Computed values

tetragonal Zr-Co-Pt compound ZrCo$_{2}$Pt [#123] was studied in DFT (r2SCAN), where its states at the Fermi level equals 0.53 per eV per atom.

Within DFT (r2SCAN), orthorhombic Mn-Ni-Rh-Pt compound MnNiRhPt [#47] is found to have a states at the Fermi level of 0.69 per eV per atom.

Within DFT (r2SCAN), tetragonal Rh-Mn-Al compound Rh$_{2}$MnAl [#123] is found to have a states at the Fermi level of 0.43 per eV per atom.

BaPtAl4Ge2 [R-3m] was studied in DFT (r2SCAN), where its states at the Fermi level equals 0.35 per eV per atom.